| Compound | Space group | System | Method | Remark | Migration barrier for interstitial Cu along the easiest path [eV] |
|---|---|---|---|---|---|
| Sr2ScAlO5 | #46 | ion: Cu, by: interstitial, directions: 1 | r²SCAN (on a learned potential's structures, which DFT didn't relax again where its forces were small, with any size correction from that potential's own relaxations) | - | 1.12 |
| MnGeO3 ilmenite | - | ion: Cu, by: interstitial, directions: 1 | r²SCAN+U (on a learned potential's structures, which DFT didn't relax again where its forces were small, with any size correction from that potential's own relaxations) | - | 1.30 |
| garnet-type Ca3In2Si3O12 | - | ion: Cu, by: interstitial, directions: 1 | r²SCAN (on a learned potential's structures, which DFT didn't relax again where its forces were small, with any size correction from that potential's own relaxations) | - | 0.31 |
| Y2V2Si3O12 | #142 | ion: Cu, by: interstitial, directions: 1 | r²SCAN+U+rVV10 (on a learned potential's structures, which DFT didn't relax again where its forces were small, with any size correction from that potential's own relaxations) | here with no correction for the supercell's size | 4.06 |
| CaGeO3 | #88 | ion: Cu, by: interstitial, directions: 1 | r²SCAN (on a learned potential's structures, which DFT didn't relax again where its forces were small, with any size correction from that potential's own relaxations) | - | 0.78 |
| thortveitite (Sc2Si2O7) | - | ion: Cu, by: interstitial, directions: 1 | r²SCAN (on a learned potential's structures, which DFT didn't relax again where its forces were small, with any size correction from that potential's own relaxations) | - | 0.61 |
| HfZr2O6 | Pbca | - | r²SCAN (on a learned potential's structures, which DFT didn't relax again where its forces were small, with any size correction from that potential's own relaxations) | - | 1.77 |
| LiLa2BiO6 | #14 | ion: Cu, by: interstitial, directions: 1 | r²SCAN (on a learned potential's structures, which DFT didn't relax again where its forces were small, with any size correction from that potential's own relaxations) | - | 1.25 |
| CeThO4 | #141 | ion: Cu, by: interstitial, directions: 1 | r²SCAN (on a learned potential's structures, which DFT didn't relax again where its forces were small, with any size correction from that potential's own relaxations) | - | 1.91 |
| La2SiO5 | P21/c | ion: Cu, by: interstitial, directions: 1 | r²SCAN (on a learned potential's structures, which DFT didn't relax again where its forces were small, with any size correction from that potential's own relaxations) | - | 0.77 |
| AlVO3 | #148 | ion: Cu, by: interstitial, directions: 1 | r²SCAN+U+rVV10 (on a learned potential's structures, which DFT didn't relax again where its forces were small, with any size correction from that potential's own relaxations) | - | 1.55 |
| SiO2 | #72 | - | r²SCAN (on a learned potential's structures, which DFT didn't relax again where its forces were small, with any size correction from that potential's own relaxations) | - | 0.25 |
| Cs2PtO2 | #139 | - | r²SCAN+rVV10 (on a learned potential's structures, which DFT didn't relax again where its forces were small, with any size correction from that potential's own relaxations) | - | 0.92 |
| C-type La2O3 | - | ion: Cu, by: interstitial, directions: 1 | r²SCAN (on a learned potential's structures, which DFT didn't relax again where its forces were small, with any size correction from that potential's own relaxations) | - | 1.33 |
| Ca3Ga2Te2O12 | #122 | - | r²SCAN (on a learned potential's structures, which DFT didn't relax again where its forces were small, with any size correction from that potential's own relaxations) | - | 1.88 |
| Pb4Zr3TiO12 | #6 | - | r²SCAN (on a learned potential's structures, which DFT didn't relax again where its forces were small, with any size correction from that potential's own relaxations) | here with no correction for the supercell's size | 0.86 |
| Ca2Fe2O5 | #46 | ion: Cu, by: interstitial, directions: 1 | r²SCAN (on a learned potential's structures, which DFT didn't relax again where its forces were small, with any size correction from that potential's own relaxations) | - | 0.43 |
| scheelite ScVO4 | - | - | r²SCAN (on a learned potential's structures, which DFT didn't relax again where its forces were small, with any size correction from that potential's own relaxations) | - | 1.32 |